Relaxed structures from a DFT study of the reaction O-H* + SiMe(OMe)3 → O-SiMe(OMe)2* + MeOH (first ligand exchange) on hydroxylated α-Al2O3(0001), with 15.3 bridging OH per nm²

They can include metastable forms, forms that only their symmetry keeps from distorting, and reference structures, such as a clean host or a free molecule. Many lattices were held, and may come from another functional. Learned potentials proposed many of the starting structures, and made any amorphous part.

A slab (49 Al, 3 C, 29 H, 86 O and 1 Si atoms), relaxed in r2SCAN+rVV10 with the first 35 atoms held:
168
Lattice="12.5758 0 0 -6.2879 10.891 0 0 0 27.5" pbc="T T F"
Al 0.001 0 6
Al 8.085 1.556 6
Al 3.594 3.112 6
Al -0.897 4.668 6
Al 7.187 6.224 6
Al 2.696 7.78 6
Al -1.796 9.335 6
O 11.002 0.59 6.137
O 1.299 1.069 6.137
O 3.871 1.453 6.137
O 6.511 2.146 6.137
O 9.383 2.625 6.137
O -0.621 3.009 6.137
O 2.019 3.702 6.137
O 4.892 4.181 6.137
O 7.464 4.565 6.137
O -2.472 5.258 6.137
O 0.401 5.737 6.137
O 2.972 6.121 6.137
O 5.612 6.814 6.137
O -4.091 7.293 6.137
O -1.519 7.677 6.137
O 1.121 8.369 6.137
O 3.994 8.848 6.137
O 6.565 9.233 6.137
O -3.37 9.925 6.137
O -0.498 10.404 6.137
O 2.074 10.789 6.137
Al 5.391 1.038 7.002
Al 0.899 2.594 7.002
Al 8.984 4.149 7.002
Al 4.492 5.705 7.002
Al 0.001 7.261 7.002
Al -4.491 8.817 7.002
Al 3.594 10.373 7.002
Al 2.696 0.518 7.278
Al 10.78 2.075 7.279
Al 6.289 3.63 7.279
Al 1.797 5.188 7.28
Al -2.693 6.742 7.278
Al 5.389 8.301 7.28
Al 0.9 9.854 7.279
O 4.279 0.063 8.278
O 6.789 0.56 8.277
O 9.598 0.935 8.279
O -0.213 1.623 8.277
O 2.297 2.115 8.275
O 5.107 2.488 8.278
O 7.868 3.18 8.282
O 10.379 3.671 8.273
O 0.618 4.045 8.278
O 3.376 4.736 8.285
O 5.886 5.225 8.277
O 8.696 5.599 8.276
O -1.109 6.287 8.276
O 1.404 6.781 8.28
O 4.203 7.151 8.288
O 6.968 7.847 8.276
O -3.093 8.338 8.271
O -0.276 8.709 8.277
O 2.478 9.406 8.278
O 4.991 9.897 8.275
O -4.772 10.269 8.275
Al 3.594 3.108 9.146
Al -0.897 4.665 9.145
Al 7.182 6.226 9.141
Al -1.791 9.327 9.15
Al 0.003 0.001 9.151
Al 8.087 1.554 9.155
Al 2.692 7.789 9.158
Al 5.393 1.027 9.606
Al 0.894 2.593 9.607
Al 8.978 4.151 9.604
Al 4.482 5.708 9.611
Al 0.008 7.261 9.611
Al -4.488 8.822 9.599
Al 3.592 10.38 9.61
O -0.627 3.236 10.448
O 8.302 7.186 10.446
O -1.526 7.891 10.44
O 6.572 9.47 10.447
O 8.363 0.125 10.465
O 11.19 0.488 10.463
O 1.117 0.965 10.462
O 3.87 1.666 10.455
O 6.695 2.034 10.462
O 9.191 2.526 10.467
O 2.205 3.577 10.468
O 4.7 4.074 10.468
O 7.454 4.795 10.466
O -2.287 5.145 10.453
O 0.228 5.641 10.476
O 2.963 6.323 10.507
O 5.797 6.707 10.461
O 1.326 8.242 10.472
O 3.808 8.744 10.451
O -3.179 9.805 10.461
O -0.678 10.289 10.46
Al 2.701 0.496 11.379
Al 10.779 2.081 11.386
Al 6.284 3.63 11.365
Al 1.799 5.159 11.421
Al -2.694 6.738 11.367
Al 5.405 8.338 11.373
Al 0.913 9.844 11.394
Al -0.012 0.041 11.726
Al 8.059 1.583 11.728
Al 3.563 3.083 11.707
Al -0.915 4.687 11.705
Al 7.178 6.267 11.698
Al 2.718 7.778 11.732
Al -1.802 9.343 11.721
O 5.123 2.667 12.547
O -0.258 8.886 12.517
O 6.935 0.449 12.599
H 4.851 0.563 12.634
O 9.602 1.121 12.569
O -0.419 1.564 12.622
O 2.45 1.967 12.61
H 0.323 2.194 12.645
O 7.639 3.126 12.618
O -2.048 3.569 12.598
H 8.399 3.737 12.641
O 0.616 4.225 12.551
O 3.167 4.586 12.647
H 3.995 5.081 12.643
O 5.988 5.175 12.613
O 8.698 5.764 12.557
O -1.324 6.215 12.601
H -0.607 6.869 12.563
O 4.279 7.45 12.587
O 6.793 7.788 12.593
O -2.931 8.212 12.599
H 7.546 8.403 12.626
O 2.295 9.31 12.622
O 5.135 9.816 12.576
H 3.059 9.914 12.647
O -4.761 10.425 12.555
O -2.213 10.867 12.618
H 4.704 6.625 12.84
O 1.653 6.679 12.772
H 7.263 0.126 13.442
H 2.859 1.663 13.424
H -1.653 3.302 13.433
H 6.385 4.875 13.438
H -2.539 7.931 13.431
H 0 8.685 13.43
H 5.416 9.435 13.412
H 9.78 1.37 13.477
H 5.329 2.823 13.468
H 0.702 4.528 13.472
H 8.871 6.046 13.456
H -4.595 10.666 13.467
Si 1.682 6.717 14.394
O 0.61 7.896 14.862
H 2.588 3.93 15.02
O 1.027 5.305 14.969
H 3.736 7.941 15.005
H 4.004 6.203 15.068
C 3.28 6.992 15.289
H 1.787 9.512 15.439
C 1.764 4.291 15.645
H 1.082 3.461 15.847
C 0.917 8.936 15.777
H 0.051 9.601 15.832
H 3.1 6.99 16.37
H 2.158 4.662 16.597
H 1.116 8.543 16.78

A slab (49 Al, 3 C, 29 H, 86 O and 1 Si atoms), relaxed in r2SCAN+rVV10 with the first 35 atoms held:
168
Lattice="12.5758 0 0 -6.2879 10.891 0 0 0 27.5" pbc="T T F"
Al 0.001 0 6
Al 8.085 1.556 6
Al 3.594 3.112 6
Al -0.897 4.668 6
Al 7.187 6.224 6
Al 2.696 7.78 6
Al -1.796 9.335 6
O 11.002 0.59 6.137
O 1.299 1.069 6.137
O 3.871 1.453 6.137
O 6.511 2.146 6.137
O 9.383 2.625 6.137
O -0.621 3.009 6.137
O 2.019 3.702 6.137
O 4.892 4.181 6.137
O 7.464 4.565 6.137
O -2.472 5.258 6.137
O 0.401 5.737 6.137
O 2.972 6.121 6.137
O 5.612 6.814 6.137
O -4.091 7.293 6.137
O -1.519 7.677 6.137
O 1.121 8.369 6.137
O 3.994 8.848 6.137
O 6.565 9.233 6.137
O -3.37 9.925 6.137
O -0.498 10.404 6.137
O 2.074 10.788 6.137
Al 5.39 1.038 7.002
Al 0.899 2.594 7.002
Al 8.984 4.149 7.002
Al 4.492 5.705 7.002
Al 0.001 7.261 7.002
Al -4.49 8.817 7.002
Al 3.594 10.373 7.002
Al 2.696 0.519 7.278
Al 10.78 2.075 7.278
Al 6.289 3.631 7.28
Al 1.797 5.188 7.281
Al -2.694 6.742 7.278
Al 5.39 8.299 7.28
Al 0.899 9.855 7.279
O 4.276 0.066 8.278
O 6.788 0.559 8.277
O 9.599 0.932 8.279
O -0.214 1.624 8.278
O 2.297 2.116 8.276
O 5.108 2.487 8.277
O 7.87 3.178 8.28
O 10.381 3.671 8.273
O 0.618 4.046 8.279
O 3.376 4.737 8.286
O 5.888 5.225 8.274
O 8.7 5.599 8.276
O -1.11 6.288 8.278
O 1.4 6.782 8.28
O 4.203 7.152 8.287
O 6.97 7.847 8.277
O -3.095 8.339 8.273
O -0.28 8.71 8.278
O 2.478 9.403 8.279
O 4.991 9.895 8.276
O -4.773 10.268 8.276
Al 0.003 0.001 9.148
Al 3.596 3.109 9.149
Al -0.897 4.666 9.146
Al 7.185 6.221 9.145
Al -1.794 9.332 9.149
Al 8.087 1.554 9.154
Al 2.691 7.784 9.155
Al 5.391 1.034 9.607
Al 0.898 2.597 9.607
Al 8.981 4.147 9.605
Al 4.482 5.706 9.613
Al 0.001 7.264 9.61
Al -4.491 8.819 9.603
Al 3.591 10.375 9.608
O -0.626 3.236 10.449
O -1.533 7.895 10.444
O 8.362 0.119 10.464
O 11.189 0.479 10.464
O 1.113 0.966 10.462
O 3.873 1.677 10.458
O 6.699 2.032 10.463
O 9.197 2.52 10.464
O 2.209 3.585 10.467
O 4.71 4.075 10.462
O 7.464 4.788 10.459
O -2.286 5.145 10.457
O 0.225 5.644 10.478
O 2.954 6.339 10.495
O 5.802 6.699 10.454
O 8.295 7.187 10.456
O 1.315 8.251 10.472
O 3.809 8.742 10.456
O 6.568 9.461 10.455
O -3.187 9.813 10.462
O -0.686 10.294 10.458
Al 2.699 0.517 11.38
Al 10.782 2.078 11.383
Al 6.296 3.626 11.379
Al 1.8 5.165 11.414
Al -2.702 6.74 11.369
Al 5.402 8.303 11.366
Al 0.898 9.851 11.394
Al 12.556 0.026 11.718
Al 8.066 1.57 11.725
Al 3.583 3.124 11.713
Al -0.916 4.689 11.707
Al 7.163 6.243 11.712
Al 2.691 7.795 11.725
Al -1.817 9.354 11.717
O 0.619 4.224 12.544
O 4.256 7.321 12.515
O -0.275 8.891 12.519
O 6.933 0.444 12.594
H 4.835 0.583 12.642
O 9.612 1.102 12.564
O -0.419 1.551 12.62
O 2.457 2 12.613
H 0.333 2.171 12.637
O 5.123 2.654 12.56
O 7.667 3.098 12.624
O -2.04 3.563 12.605
H 8.425 3.709 12.642
O 3.186 4.646 12.619
O 6.048 5.108 12.611
H 3.932 5.273 12.624
O 8.706 5.767 12.558
O -1.322 6.221 12.607
H -0.609 6.88 12.559
O 6.773 7.769 12.616
O -2.945 8.22 12.599
H 7.533 8.378 12.637
O 2.281 9.314 12.63
O 5.148 9.78 12.602
O -4.767 10.439 12.562
O -2.223 10.877 12.619
H 3.031 9.937 12.657
O 1.624 6.7 12.77
H 7.246 0.129 13.446
H 2.879 1.687 13.418
H -1.632 3.28 13.428
H 6.475 4.807 13.418
H 4.466 7.511 13.428
H -2.556 7.943 13.434
H 5.553 9.477 13.42
H 9.776 1.361 13.471
H 5.305 2.908 13.465
H 0.736 4.471 13.475
H 8.867 6.05 13.459
H -0.058 8.767 13.453
H -4.602 10.709 13.466
Si 1.57 6.711 14.387
H 2.781 4.002 14.883
O 0.354 7.726 14.867
O 1.115 5.237 14.995
H 3.356 8.281 15.014
H 3.947 6.597 15.145
H -1.342 6.576 15.209
C 3.09 7.259 15.298
C 2 4.29 15.592
C -0.742 7.355 15.691
H -1.355 8.248 15.847
H 1.411 3.411 15.861
H 2.866 7.267 16.371
H 2.453 4.701 16.5
H -0.402 6.987 16.664

A slab (49 Al, 4 C, 33 H, 87 O and 1 Si atoms), relaxed in r2SCAN+rVV10 with the first 35 atoms held:
174
Lattice="12.5758 0 0 -6.2879 10.891 0 0 0 27.5" pbc="T T F"
Al 0.001 0 6
Al 8.085 1.556 6
Al 3.594 3.112 6
Al -0.897 4.668 6
Al 7.187 6.224 6
Al 2.696 7.78 6
Al -1.796 9.335 6
O 11.002 0.59 6.137
O 1.299 1.069 6.137
O 3.871 1.453 6.137
O 6.511 2.146 6.137
O 9.383 2.625 6.137
O -0.621 3.009 6.137
O 2.019 3.702 6.137
O 4.892 4.181 6.137
O 7.464 4.565 6.137
O -2.472 5.258 6.137
O 0.401 5.737 6.137
O 2.972 6.121 6.137
O 5.612 6.814 6.137
O -4.091 7.293 6.137
O -1.519 7.677 6.137
O 1.121 8.369 6.137
O 3.994 8.848 6.137
O 6.565 9.233 6.137
O -3.37 9.925 6.137
O -0.498 10.404 6.137
O 2.074 10.789 6.137
Al 5.391 1.038 7.002
Al 0.899 2.594 7.002
Al 8.984 4.149 7.002
Al 4.492 5.705 7.002
Al 0.001 7.261 7.002
Al -4.491 8.817 7.002
Al 3.594 10.373 7.002
Al 2.695 0.519 7.278
Al 10.78 2.075 7.279
Al 6.289 3.631 7.279
Al 1.797 5.187 7.278
Al -2.694 6.743 7.28
Al 5.39 8.298 7.279
Al 0.899 9.854 7.279
O 4.276 0.066 8.279
O 6.788 0.56 8.279
O 9.599 0.932 8.278
O -0.216 1.622 8.28
O 2.296 2.112 8.273
O 5.108 2.487 8.276
O 7.868 3.178 8.281
O 10.38 3.671 8.278
O 0.614 4.043 8.276
O 3.378 4.734 8.272
O 5.891 5.228 8.275
O 8.701 5.6 8.28
O -1.116 6.29 8.28
O 1.395 6.784 8.274
O 4.21 7.156 8.275
O 6.972 7.846 8.28
O -3.093 8.339 8.278
O -0.284 8.712 8.277
O 2.479 9.402 8.28
O 4.991 9.894 8.278
O -4.774 10.266 8.279
Al 3.594 3.112 9.141
Al 7.186 6.222 9.149
Al -1.795 9.334 9.15
Al 8.088 1.556 9.15
Al -0.897 4.667 9.152
Al 2.696 7.777 9.15
Al 6.288 10.888 9.152
Al 5.389 1.039 9.606
Al 0.894 2.593 9.604
Al 8.981 4.152 9.609
Al 4.489 5.709 9.605
Al -0.002 7.263 9.605
Al -4.495 8.818 9.608
Al 3.591 10.37 9.61
O 2.205 3.586 10.448
O 2.961 6.344 10.437
O 8.359 0.125 10.461
O 11.186 0.478 10.467
O 1.11 0.962 10.462
O 3.871 1.676 10.457
O 6.69 2.036 10.473
O 9.195 2.522 10.465
O -0.623 3.232 10.462
O 4.708 4.076 10.452
O 7.463 4.79 10.464
O -2.286 5.143 10.472
O 0.209 5.629 10.458
O 5.802 6.702 10.464
O 8.301 7.189 10.465
O -1.52 7.902 10.462
O 1.302 8.259 10.463
O 3.803 8.74 10.465
O 6.563 9.455 10.466
O -3.186 9.813 10.467
O -0.686 10.3 10.464
Al 2.694 0.52 11.376
Al 10.78 2.074 11.384
Al 6.282 3.63 11.389
Al 1.798 5.187 11.366
Al -2.688 6.74 11.38
Al 5.384 8.296 11.398
Al 0.901 9.854 11.381
Al 12.554 0.018 11.722
Al 8.059 1.581 11.718
Al 3.569 3.131 11.699
Al -0.906 4.686 11.727
Al 7.169 6.245 11.712
Al 2.667 7.794 11.721
Al -1.818 9.36 11.719
O 4.213 7.33 12.531
O 6.934 0.446 12.605
H 4.828 0.607 12.646
O 9.601 1.108 12.568
O -0.419 1.542 12.628
O 2.445 2 12.596
H 0.333 2.162 12.635
O 5.096 2.683 12.589
O 7.663 3.104 12.627
O -2.031 3.554 12.618
H 8.419 3.718 12.639
O 0.639 4.211 12.559
O 3.177 4.663 12.582
O 6.047 5.117 12.614
H 3.934 5.274 12.59
O 8.711 5.77 12.567
O -1.311 6.215 12.629
O 1.546 6.66 12.59
H -0.548 6.823 12.624
O 6.769 7.764 12.633
O -2.935 8.221 12.613
H 7.517 8.388 12.65
O -0.278 8.881 12.567
O 2.263 9.322 12.623
O 5.133 9.784 12.597
H 3.028 9.924 12.646
O -4.764 10.434 12.565
O -2.218 10.884 12.629
H 7.34 0.163 13.429
H 2.881 1.7 13.398
H -1.605 3.254 13.426
H 6.469 4.784 13.412
H 1.91 6.321 13.416
H -2.502 7.92 13.418
H 5.46 9.477 13.445
H 9.757 1.396 13.468
H 5.138 3.062 13.473
H 0.897 4.428 13.461
H 8.874 6.057 13.466
H 4.34 7.257 13.48
H -0.099 9.157 13.466
H -4.603 10.717 13.465
H 6.178 6.881 14.801
H -0.003 6.183 15.036
H 3.955 1.596 15.231
O 1.815 5.258 15.188
O 4.276 6.247 15.236
O 3.96 3.636 15.366
H 2.35 2.321 15.521
C 5.657 6.345 15.599
H 6.108 5.351 15.711
C 0.851 6.175 15.718
C 3.417 2.385 15.767
Si 3.316 5.065 15.825
H 1.264 7.188 15.773
H 5.761 6.89 16.544
H 0.522 5.861 16.714
H 3.548 2.222 16.843
C 3.223 5.156 17.677
H 2.887 6.142 18.011
H 2.531 4.414 18.086
H 4.205 4.973 18.122

A slab (49 Al, 4 C, 33 H, 87 O and 1 Si atoms), relaxed in r2SCAN+rVV10 with the first 35 atoms held:
174
Lattice="12.5758 0 0 -6.2879 10.891 0 0 0 27.5" pbc="T T F"
Al 0.001 0 6
Al 8.085 1.556 6
Al 3.594 3.112 6
Al -0.897 4.668 6
Al 7.187 6.224 6
Al 2.696 7.78 6
Al -1.796 9.335 6
O 11.002 0.59 6.137
O 1.299 1.069 6.137
O 3.871 1.453 6.137
O 6.511 2.146 6.137
O 9.383 2.625 6.137
O -0.621 3.009 6.137
O 2.019 3.702 6.137
O 4.892 4.181 6.137
O 7.464 4.565 6.137
O -2.472 5.258 6.137
O 0.401 5.737 6.137
O 2.972 6.121 6.137
O 5.612 6.814 6.137
O -4.091 7.293 6.137
O -1.519 7.677 6.137
O 1.121 8.369 6.137
O 3.994 8.848 6.137
O 6.565 9.233 6.137
O -3.37 9.925 6.137
O -0.498 10.404 6.137
O 2.074 10.789 6.137
Al 5.391 1.038 7.002
Al 0.899 2.594 7.002
Al 8.984 4.149 7.002
Al 4.492 5.705 7.002
Al 0.001 7.261 7.002
Al -4.491 8.817 7.002
Al 3.594 10.373 7.002
Al 2.695 0.518 7.281
Al 10.78 2.073 7.279
Al 6.291 3.63 7.279
Al 1.798 5.187 7.277
Al -2.696 6.743 7.276
Al 5.391 8.298 7.28
Al 0.9 9.855 7.277
O 4.276 0.069 8.28
O 6.789 0.555 8.274
O 9.602 0.929 8.277
O -0.212 1.622 8.28
O 2.296 2.124 8.29
O 5.111 2.49 8.282
O 7.871 3.174 8.278
O 10.379 3.668 8.272
O 0.621 4.044 8.287
O 3.378 4.729 8.28
O 5.887 5.222 8.282
O 8.698 5.598 8.276
O -1.123 6.293 8.266
O 1.398 6.782 8.273
O 4.207 7.152 8.278
O 6.972 7.846 8.279
O -3.095 8.34 8.277
O -0.286 8.714 8.276
O 2.481 9.4 8.277
O 4.993 9.892 8.28
O -4.773 10.269 8.28
Al -0.913 4.668 9.141
Al 8.091 1.548 9.151
Al 3.605 3.112 9.152
Al 7.19 6.222 9.154
Al 2.696 7.78 9.151
Al -1.802 9.337 9.152
Al -6.285 10.89 9.154
Al 5.396 1.031 9.608
Al 0.899 2.596 9.615
Al 8.975 4.143 9.61
Al 4.5 5.706 9.607
Al -0.016 7.283 9.589
Al -4.494 8.814 9.61
Al 3.598 10.364 9.611
O 3.862 1.672 10.448
O 0.168 5.641 10.409
O 8.369 0.111 10.459
O 11.193 0.473 10.467
O 1.118 0.969 10.469
O 6.708 2.024 10.451
O 9.204 2.512 10.461
O -0.623 3.232 10.454
O 2.232 3.618 10.516
O 4.687 4.082 10.495
O 7.459 4.783 10.458
O -2.295 5.134 10.466
O 2.974 6.311 10.457
O 5.804 6.706 10.456
O 8.301 7.182 10.463
O -1.525 7.902 10.457
O 1.313 8.246 10.451
O 3.81 8.726 10.463
O 6.569 9.458 10.467
O -3.185 9.811 10.465
O -0.68 10.293 10.462
Al 1.698 5.227 11.271
Al 2.698 0.508 11.388
Al 10.784 2.067 11.387
Al 6.307 3.608 11.392
Al -2.693 6.735 11.384
Al 5.4 8.293 11.399
Al 0.913 9.837 11.384
Al 12.559 0.017 11.727
Al 8.072 1.566 11.72
Al 3.615 3.083 11.724
Al -0.921 4.673 11.722
Al 7.167 6.232 11.722
Al 2.69 7.772 11.731
Al -1.81 9.353 11.721
O 5.155 2.599 12.526
O 0.663 4.227 12.504
O 1.584 6.603 12.521
O 6.955 0.422 12.601
H 4.819 0.615 12.646
O 9.614 1.095 12.566
O -0.413 1.545 12.622
O 2.463 2.007 12.614
H 0.337 2.168 12.635
O 7.672 3.089 12.614
O -2.025 3.545 12.622
O 6.012 5.108 12.551
O 8.71 5.758 12.558
O -1.312 6.205 12.611
H -0.562 6.828 12.621
O 4.236 7.319 12.553
O 6.775 7.755 12.628
O -2.937 8.218 12.605
H 7.537 8.361 12.65
O -0.269 8.86 12.559
O 2.273 9.294 12.624
O 5.146 9.777 12.607
O -4.761 10.441 12.569
O -2.214 10.876 12.618
H 8.414 3.717 12.653
H 3.033 9.902 12.658
H 4.275 5.109 12.757
O 3.459 4.58 13.014
H 7.348 0.148 13.434
H 5.273 2.936 13.438
H -1.607 3.253 13.437
H 0.889 4.503 13.418
H 1.715 6.282 13.441
H -2.543 7.927 13.432
H 5.512 9.474 13.443
H 9.769 1.372 13.47
H 2.831 1.71 13.452
H 6.116 4.815 13.473
H 8.864 5.99 13.474
H 4.332 7.468 13.496
H -0.089 9.12 13.464
H -4.595 10.689 13.479
O 1.756 5.183 14.681
O 5.13 4.012 14.764
Si 3.423 4.569 14.784
H 5.858 6.364 15.117
H 1.82 2.734 15.375
H 3.496 2.137 15.499
H 0.02 5.889 15.487
O 3.825 6.033 15.492
C 2.84 2.997 15.667
C 1.023 5.592 15.815
H 5.789 2.407 15.902
C 5.774 3.505 15.914
H 6.812 3.856 15.935
C 5.083 6.552 15.868
H 4.972 7.636 15.985
H 1.508 6.441 16.309
H 0.919 4.776 16.544
H 2.826 3.154 16.753
H 5.286 3.824 16.843
H 5.42 6.145 16.829

A slab (49 Al, 4 C, 33 H, 87 O and 1 Si atoms), relaxed in r2SCAN+rVV10 with the first 35 atoms held:
174
Lattice="12.5758 0 0 -6.2879 10.891 0 0 0 27.5" pbc="T T F"
Al 0.001 0 6
Al 8.085 1.556 6
Al 3.594 3.112 6
Al -0.897 4.668 6
Al 7.187 6.224 6
Al 2.696 7.78 6
Al -1.796 9.335 6
O 11.002 0.59 6.137
O 1.299 1.069 6.137
O 3.871 1.453 6.137
O 6.511 2.146 6.137
O 9.383 2.625 6.137
O -0.621 3.009 6.137
O 2.019 3.702 6.137
O 4.892 4.181 6.137
O 7.464 4.565 6.137
O -2.472 5.258 6.137
O 0.401 5.737 6.137
O 2.972 6.121 6.137
O 5.612 6.814 6.137
O -4.091 7.293 6.137
O -1.519 7.677 6.137
O 1.121 8.369 6.137
O 3.994 8.848 6.137
O 6.565 9.233 6.137
O -3.37 9.925 6.137
O -0.498 10.404 6.137
O 2.074 10.789 6.137
Al 5.391 1.038 7.002
Al 0.899 2.594 7.002
Al 8.984 4.149 7.002
Al 4.492 5.705 7.002
Al 0.001 7.261 7.002
Al -4.491 8.817 7.002
Al 3.594 10.373 7.002
Al 2.695 0.518 7.281
Al 10.78 2.073 7.279
Al 6.291 3.63 7.279
Al 1.798 5.187 7.277
Al -2.696 6.743 7.276
Al 5.391 8.298 7.281
Al 0.9 9.855 7.277
O 4.276 0.069 8.278
O 6.789 0.556 8.273
O 9.602 0.929 8.276
O -0.212 1.622 8.28
O 2.296 2.125 8.289
O 5.111 2.49 8.282
O 7.871 3.175 8.277
O 10.379 3.668 8.271
O 0.622 4.044 8.287
O 3.378 4.729 8.281
O 5.887 5.222 8.282
O 8.698 5.598 8.275
O -1.123 6.293 8.266
O 1.398 6.782 8.273
O 4.207 7.151 8.278
O 6.971 7.846 8.278
O -3.096 8.34 8.276
O -0.286 8.713 8.275
O 2.481 9.4 8.276
O 4.993 9.892 8.279
O -4.773 10.27 8.279
Al 8.092 1.548 9.15
Al -0.913 4.668 9.141
Al 0.004 -0.001 9.154
Al 3.606 3.113 9.151
Al 7.189 6.222 9.154
Al 2.696 7.78 9.151
Al -1.802 9.337 9.152
Al 5.396 1.031 9.607
Al 0.899 2.596 9.615
Al 8.975 4.143 9.61
Al 4.499 5.707 9.608
Al -0.016 7.283 9.588
Al -4.494 8.813 9.61
Al 3.598 10.364 9.611
O 3.863 1.673 10.447
O 0.167 5.642 10.41
O 8.368 0.111 10.457
O 11.194 0.473 10.466
O 1.119 0.97 10.468
O 6.707 2.024 10.45
O 9.204 2.512 10.459
O -0.623 3.233 10.454
O 2.231 3.619 10.517
O 4.686 4.083 10.495
O 7.458 4.782 10.457
O -2.295 5.135 10.464
O 2.973 6.311 10.458
O 5.803 6.706 10.457
O 8.3 7.182 10.462
O -1.526 7.902 10.456
O 1.313 8.246 10.451
O 3.81 8.726 10.462
O 6.569 9.458 10.465
O -3.185 9.811 10.464
O -0.68 10.292 10.461
Al 1.697 5.229 11.273
Al 2.699 0.509 11.387
Al 10.785 2.067 11.386
Al 6.306 3.607 11.391
Al -2.693 6.734 11.384
Al 5.399 8.294 11.399
Al 0.913 9.838 11.383
Al 12.559 0.018 11.726
Al 8.071 1.565 11.719
Al 3.614 3.084 11.723
Al -0.921 4.673 11.722
Al 7.166 6.231 11.723
Al 2.689 7.773 11.731
Al -1.811 9.352 11.72
O 5.154 2.6 12.526
O 0.663 4.229 12.507
O 1.583 6.605 12.523
O 6.954 0.423 12.598
H 4.82 0.614 12.646
O 9.614 1.093 12.562
O -0.413 1.545 12.622
O 2.465 2.007 12.616
H 0.337 2.167 12.639
O 7.672 3.088 12.613
O -2.028 3.545 12.617
O 6.012 5.107 12.552
O 8.71 5.757 12.557
O -1.312 6.205 12.611
H -0.561 6.826 12.62
O 4.234 7.32 12.556
O 6.775 7.756 12.627
O -2.938 8.218 12.603
H 7.537 8.361 12.65
O -0.269 8.86 12.557
O 2.273 9.295 12.623
O 5.146 9.777 12.606
O -4.76 10.441 12.567
O -2.213 10.876 12.617
H 8.414 3.716 12.652
H 3.033 9.904 12.658
H 4.272 5.109 12.76
O 3.456 4.58 13.015
H 7.341 0.147 13.433
H 2.843 1.706 13.448
H 5.27 2.939 13.437
H -1.617 3.255 13.437
H 0.885 4.508 13.421
H 1.712 6.289 13.443
H -2.549 7.93 13.434
H 5.511 9.477 13.443
H 9.772 1.361 13.468
H 6.119 4.813 13.473
H 8.864 5.981 13.475
H 4.318 7.481 13.498
H -0.09 9.116 13.463
H -4.593 10.687 13.478
O 1.757 5.191 14.692
O 5.13 4.004 14.765
Si 3.423 4.57 14.784
H 5.826 6.471 14.993
H 1.822 2.729 15.337
H 3.496 2.144 15.534
H 0.047 5.941 15.52
O 3.837 6.036 15.482
C 2.829 3.001 15.667
H 5.841 2.385 15.85
C 1.032 5.584 15.84
C 5.112 6.545 15.821
C 5.766 3.48 15.91
H 6.783 3.884 15.983
H 4.984 7.604 16.073
H 1.55 6.389 16.372
H 0.885 4.743 16.53
H 2.767 3.173 16.748
H 5.539 6.043 16.696
H 5.233 3.729 16.837
